Computed values

compound & symmetry & system & functional & remark & result \\
\hline
TaN & P-62m & Sn on N's site & DFT (r2SCAN) & - & Bader charge of Sn -0.67 e; magnetic moment of Sn 0 μB; relaxation volume 21.2 Å³; shortest Sn-Ta distance 2.42 Å; shortest Sn-N distance 2.84 Å \\
Sn atom dissolved interstitially in amorphous LaAlO3 & - & q = +1, average of the lowest-energy sites of the cells & DFT (r2SCAN) & a learned potential made the glass & Bader charge of Sn 0.76 e; net spin moment 1 μB \\
HfC & Fm-3m & Sn diffusing by the vacancy mechanism, substitutional on the C site, paired with V_C & DFT (r2SCAN) & - & Bader charge of Sn (in the lowest state) -0.95 e; magnetic moment of Sn (in the lowest state) 0 μB; relaxation volume (in the lowest state) 20.7 Å³; shortest Sn-Hf distance (in the lowest state) 2.55 Å; shortest Sn-C distance (in the lowest state) 3.26 Å \\
extra Sn atom in porous organosilicate glass (SiCOH) with two methyl groups to three Si & - & q = +1, average of the lowest-energy sites of the cells & DFT (r2SCAN) & the glass is a bond-switching model & Bader charge of Sn 0.83 e; net spin moment 1 μB \\
β-Ga2O3 & C2/m & In on Ga's site next to Sn on Ga's site, charge +1, on the Ga site with 6 O at 1.94 to 2.07 Å, atom: Sn with 6 O at 2.01 to 2.11 Å, part of the defect & DFT (r2SCAN) & - & Bader charge of Sn (ground state) 2.55 e \\